DFT results

Ta5Ru (P4/mmm) | r2SCAN | Vzz at the Ru nucleus: -7.75 ×10²¹ V/m² | asymmetry parameter of the electric field gradient at Ru: 0.00 | magnitude of the Ru quadrupole coupling constant: 86.1 MHz | Ru NQR frequency ν_NQR (highest line): 25.8 MHz
CrPdAs (P-62m) | r2SCAN | Vzz at the Cr nucleus: 0.67 ×10²¹ V/m² | asymmetry parameter of the electric field gradient at Cr: 0.79 | magnitude of the Cr quadrupole coupling constant: 2.42 MHz | Cr NQR frequency ν_NQR (highest line): 1.33 MHz
Rb2Ce2CdSe6 (C2/m) | r²SCAN+rVV10 | Vzz at the Cd nucleus: -2.26 ×10²¹ V/m² | asymmetry parameter of the electric field gradient at Cd: 0.66
MnSn(BO3)2 (R-3) | r²SCAN+U | Vzz at the B nucleus: 2.76 ×10²¹ V/m² | asymmetry parameter of the electric field gradient at B: 0.00 | magnitude of the B quadrupole coupling constant: 2.71 MHz | B NQR frequency ν_NQR (highest line): 1.36 MHz | Vzz at the O nucleus: -8.25 ×10²¹ V/m² | asymmetry parameter of the electric field gradient at O: 0.69